First-principles data

Task: estimate the GGA-PBEsol result for Al3GaP4 (space group P-43m).
Answer: mean high-frequency relative permittivity 8.893, static refractive index n(0) averaged over directions 2.982 and double refraction (ne − no) 0.000